DFT results

Compound	System	Theory	Remark	Lowest-energy charge state throughout the 4H-SiC gap [e]
N_C defect near the polar-face SiO2/4H-SiC interface	6.4 Å from the SiO2/4H-SiC(0001) interface (Si face, interface 1), on the SiC side, site bonded to 4 Si	HSE06	one site in one model; shallow levels aren't counted	1